First-principles data

We ran r2SCAN on a (100) film of CoGe₂ (thickness ≈ 7 Å, Ir substituted for the outermost Co) and found that its D(E) averaged from about 0.2 eV below to about 0.2 eV above EF is 0.469 states/eV per atom.